crystal  system  functional  remark  result
the reaction Ti(CH3CH(CH3)O)4(NH)* → Ti(CH3CH(CH3)OH)(CH3CH(CH3)O)3N* on N/Ti-terminated TiN(100)  -  rev-vdW-DF2  -  breaking N-H bond distance at the TS 1.46 Å; r(O···H) of the newly forming bond in the transition structure 1.14 Å; magnitude of the imaginary vibrational wavenumber at the saddle point, slab kept rigid 626 cm^-1; transition-state net Bader charge of the adsorbate -1.24 e; ZPE correction to the forward barrier -0.06 eV
reaction Ta((CH3)3CNH)(NH)* → Ta((CH3)3CNH)N* + H* on N-terminated ε-TaN(10-11)  -  rev-vdW-DF2  -  breaking N-H bond distance at the TS 1.30 Å; magnitude of the imaginary vibrational wavenumber at the saddle point, slab kept rigid 1262 cm^-1; transition-state net Bader charge of the adsorbate 0.23 e; ZPE correction to the forward barrier -0.14 eV
reaction Mo((CH3)3CNH)((CH3)3CN)(NH3)* → Mo((CH3)3CNH)((CH3)3CN)(NH2)* + H* on Mo/N-terminated β-Mo2N(001)  -  rev-vdW-DF2  the program warned about an electronic state; the barrier may be too low, as DFT didn't follow the whole path  breaking N-H bond distance at the TS 1.44 Å; magnitude of the imaginary vibrational wavenumber at the saddle point, slab kept rigid 1133 cm^-1; transition-state net Bader charge of the adsorbate -0.58 e; ZPE correction to the forward barrier -0.17 eV
dissociation of adsorbed NH into adsorbed H and N on Rh(111) with 4.0 preadsorbed C atoms per nm²  slab area 1.01 × 10⁻¹⁴ cm² per cell  rev-vdW-DF2  -  breaking N-H bond distance at the TS 1.51 Å; magnitude of the imaginary vibrational wavenumber at the saddle point, slab kept rigid 1068 cm^-1; transition-state net Bader charge of the adsorbate -0.51 e; ZPE correction to the forward barrier -0.16 eV
N2H4* + Br* → NH2NH* + HBr* on Mo(110) (5.3 Br/nm² precoverage)  slab area 1.12 × 10⁻¹⁴ cm² per cell  rev-vdW-DF2  the layer rearranges into a higher form than its reference, and a lower one may exist  breaking N-H bond distance at the TS 2.20 Å; r(H···Br) of the newly forming bond in the transition structure 1.48 Å; magnitude of the imaginary vibrational wavenumber at the saddle point, slab kept rigid 289 cm^-1; transition-state net Bader charge of the adsorbate -0.41 e; ZPE correction to the forward barrier -0.18 eV
dissociation of adsorbed CHNHC into adsorbed CHNC and H on Ir(111)  -  rev-vdW-DF2  -  breaking N-H bond distance at the TS 1.51 Å; magnitude of the imaginary vibrational wavenumber at the saddle point, slab kept rigid 1034 cm^-1; transition-state net Bader charge of the adsorbate -0.48 e; ZPE correction to the forward barrier -0.20 eV
surface reaction NH3(ads) + O(ads) → NH2(ads) + OH(ads) on Si-terminated C49 TiSi2(021) (a < c < b setting)  -  rev-vdW-DF2  -  breaking N-H bond distance at the TS 1.35 Å; r(H···O) of the newly forming bond in the transition structure 1.22 Å; magnitude of the imaginary vibrational wavenumber at the saddle point, slab kept rigid 1042 cm^-1; transition-state net Bader charge of the adsorbate -1.49 e; ZPE correction to the forward barrier -0.13 eV
dissociation of adsorbed NHNH into adsorbed NHN and H on Ru(10-11)  -  rev-vdW-DF2  -  breaking N-H bond distance at the TS 1.49 Å; magnitude of the imaginary vibrational wavenumber at the saddle point, slab kept rigid 1131 cm^-1; transition-state net Bader charge of the adsorbate -0.73 e; ZPE correction to the forward barrier -0.19 eV
adsorbed NH + adsorbed O → adsorbed OH + adsorbed N over Cu(111)  -  rev-vdW-DF2  -  breaking N-H bond distance at the TS 1.33 Å; r(H···O) of the newly forming bond in the transition structure 1.24 Å; magnitude of the imaginary vibrational wavenumber at the saddle point, slab kept rigid 1550 cm^-1; transition-state net Bader charge of the adsorbate -1.53 e; ZPE correction to the forward barrier -0.14 eV
surface reaction CHNH2_ads → CHNH_ads + H_ads on CoSi(100), Co/Si termination  -  rev-vdW-DF2  -  breaking N-H bond distance at the TS 1.55 Å; magnitude of the imaginary vibrational wavenumber at the saddle point, slab kept rigid 1042 cm^-1; transition-state net Bader charge of the adsorbate -0.83 e; ZPE correction to the forward barrier -0.23 eV
the reaction CH2CNHC* → CH2CNC* + H* on Ni(111)  -  rev-vdW-DF2  -  breaking N-H bond distance at the TS 1.42 Å; magnitude of the imaginary vibrational wavenumber at the saddle point, slab kept rigid 1408 cm^-1; transition-state net Bader charge of the adsorbate -0.77 e; ZPE correction to the forward barrier -0.20 eV
splitting of chemisorbed NH3 into adsorbed NH2 and a hydrogen adatom on Si-terminated MoSi2(112) with the tetragonal structure  -  rev-vdW-DF2  -  breaking N-H bond distance at the TS 1.47 Å; magnitude of the imaginary vibrational wavenumber at the saddle point, slab kept rigid 1193 cm^-1; transition-state net Bader charge of the adsorbate -0.56 e; ZPE correction to the forward barrier -0.21 eV